Calculated properties

formula; space group; case; theory; remark; formation energy [eV per atom]
La2Pd2Si3Ge; Amm2, No. 38; -; rev-vdW-DF2; doubtful: it includes the strain energy of another functional's geometry; -0.83
YPd5Al2; I4/mmm, No. 139; -; MACE-MPA-0 (machine-learned potential); -; -0.94
Al2SiTe; I-42d, No. 122; -; mBEEF; doubtful: it includes the strain energy of another functional's geometry; -0.24
Ti3Co2RuSi3; Amm2, No. 38; -; DFT (PBEsol); -; -0.86
CaMn2NP; Cmcm, No. 63; -; r2SCAN meta-GGA; -; -0.82
Cd5SeTe4; I-4m2; -; r2SCAN meta-GGA; -; -0.59
MgCuInTe3; Cm, No. 8; -; HSE06 hybrid DFT; -; -0.61
Sr2Ag2ZrSe3S2; C2/m, No. 12; -; r2SCAN meta-GGA; -; -1.48
Sr2PdAg3Zn4; P-4m2, No. 115; -; r²SCAN+SOC; -; -0.29
PbGe3Se4; Pm, No. 6; -; r²SCAN+rVV10; -; -0.26
InGa2AlO6; C2/c, No. 15; -; r2SCAN meta-GGA; -; -2.30
AlGa5Si6P6; Cm, No. 8; -; DFT (PBEsol); -; -0.27
Ca3Ag6Sn4Si2; C2/m, No. 12; -; HSE06 hybrid DFT; -; -0.26
Cs2CuMnI3Cl3; Fmm2; -; r²SCAN+rVV10; -; -1.48
Ti5V3Al2N6; P3m1, No. 156; -; HSE06 hybrid DFT; -; -1.36
hexagonal RhB; -; -; DFT (PBEsol); -; -0.43
TiSn2S2Se4; C2/m, No. 12; nanosheet, 1-layer; rVV10; -; -0.48
Fe7Co; P-6m2, No. 187; -; SevenNet-l3i5 (machine-learned potential); -; -0.05
HfPdGa2; Pnma, No. 62; -; r²SCAN+SOC; doubtful: it includes the strain energy of another functional's geometry; -0.65
HfSn2S6; C2/m, No. 12; -; TM; doubtful: it includes the strain energy of another functional's geometry; -0.90
Zn2HfO4; C2/m; -; r2SCAN meta-GGA; -; -2.57
La2Cu5PdNi4; Cmmm, No. 65; -; r2SCAN meta-GGA; -; -0.28
Pt3TeSe5; R3, No. 146; -; mBEEF; doubtful: it includes the strain energy of another functional's geometry; -0.38
NiTeS2; R-3m, No. 166; -; DFT-LDA; doubtful: it includes the strain energy of another functional's geometry; -0.29